Computed values

Crystal  System  Method  Remark  log10 of the relative uptake rate on Mo(110) versus Si<sub>3</sub>N<sub>4</sub> at 150 °C  log10 of the relative uptake rate on Mo(110) versus Si<sub>3</sub>N<sub>4</sub> at 250 °C  log10 of the relative uptake rate on Mo(110) versus Si<sub>3</sub>N<sub>4</sub> at 350 °C
bare Mo(110) versus amorphous Si3N4 with 4.3 NH2 and 4.3 NH per nm²  initial uptake of bis(acetylacetonato)dioxomolybdenum with no inhibitor, precursor at 10 Pa  transition-state theory on rev-vdW-DF2//r2SCAN+rVV10 (no better than guessing on published processes)  this method missed its lab check on sticking probabilities; first steps on ideal surfaces, not a film's selectivity; one patch of a glass that a learned potential made; the slab has a lower form; this approach missed its lab check on selectivity; uptake on Mo(110) may be too high; uptake on Si3N4 may be too low  3.0  3.8  4.2